Simulation summary

We ran PBEsol on Ge3Si3N8 in P-6 ((0001) biaxial strain, ε = -1.5%) and found that its out-of-plane strain ε⊥ for the (0001) orientation is 0.690 %.

We ran PBEsol on Na3LiS4 in P-3m1 (+1.2% biaxial strain in the (0001) plane) and found that its out-of-plane strain ε⊥ for the (0001) orientation is -0.378 %.